Lu4Zr3O12 (space group P1)
functional: r²SCAN
remark: signs depend on the cell's orientation
piezoelectric stress coefficient (e11): -0.03 C/m²
piezoelectric stress coefficient (e12): 0.02 C/m²
piezoelectric stress coefficient (e13): -0.08 C/m²
piezoelectric stress coefficient (e14): 0.00 C/m²
piezoelectric stress coefficient (e15): 0.11 C/m²
piezoelectric stress coefficient (e16): 0.02 C/m²

LiAlTe2 (space group I-42d), at 300 K
functional: r²SCAN+rVV10
median free path (heat carriers): 79 nm
median speed (heat carriers): 1.6 km/s
median lifetime (heat carriers): 46 ps

AgZn2AlTe4 (space group I-42m)
functional: r²SCAN and r²SCAN+rVV10
highest polar longitudinal frequency: 330 cm-1

Ruddlesden-Popper barium orthostannate (space group I4/mmm)
functional: r²SCAN
Frohlich coupling (hole): 4.5
Frohlich coupling (electron): 2.0

YNiC (space group P42/mmc)
functional: r²SCAN
volume: 15 Å³ per atom

orthorhombic barium germanate
functional: r²SCAN
remark: without LO-TO splitting
highest zone-center phonon: 809 cm⁻¹

BaNi2S4 (space group P21/m)
functional: r²SCAN+SOC
remark: The undoped crystal's own electrons and holes change the coefficient by 10 μV/K or more up to 10¹⁸ per cm³ at 600 K and up to 10²⁰ at 900 K, and the second set's often at heavier doping and lower temperature too. Those values, of which some even have their sign reversed, hang on the gap, and on giving electrons and holes the same relaxation time. r2SCAN usually makes a gap too narrow. HSE06 gives these bands a gap of 1.95 eV
undoped conductivity over relaxation time (600 K): 0.0058 ×10¹⁸ per Ω m s
undoped conductivity over relaxation time (900 K): 0.12 ×10¹⁸ per Ω m s

CaCuN (space group P42/mmc), at 600 K
functional: r²SCAN
lattice thermal conductivity within one 100 nm grain (a): 5.6 W/(m K)
lattice thermal conductivity within one 100 nm grain (b): 5.6 W/(m K)
lattice thermal conductivity within one 100 nm grain (c): 2.1 W/(m K)